Simulation summary

We ran PBE on Pb₂ZrTiO₆ (PZT 50/50) (space group Pmm2) (remark: doubtful) and found that its CBM effective mass is 1.01 m_e. We ran rVV10 on PtOTe (space group P3m1) and found that its calculated energy gap is 0.00 eV. When Pb₂ZrSnO₆ (space group I4mm) is calculated with PET-OMAD-S (machine-learned potential), the V/N is 14.0 Å3/atom. When MgZnO2 (space group P3m1) (+1% biaxial strain in the (0001) plane) is calculated with MACE-MPA-0 (machine-learned potential), the V/N is 12.4 Å3/atom. We ran PBE on Ba₃HfTi₂O₉ (space group Pmm2) (biaxial ε_∥ = +1.2%, (100) plane) and found that its calculated min. direct gap is 2.552 eV. When HfZrTiSiO8 (space group P2) (+1% biaxial strain in the (100) plane) is calculated with MACE-MPA-0+D3(BJ) (machine-learned potential), the elastic strain energy is 1.711 meV atom⁻¹ and the half-trace of the in-plane stress tensor (compression negative) is 2.272 GPa. When GeS₂ (germanium disulfide) (space group P3₂21) is calculated with HSE06, the calculated energy gap is 2.69 eV. When GeS2 (amorphous, glass) is measured, the optical gap is 3.2 eV (approximate). When a 2D form of SnTe (tin(II) telluride) is calculated with PBE, the electron affinity χ is 3.80 eV.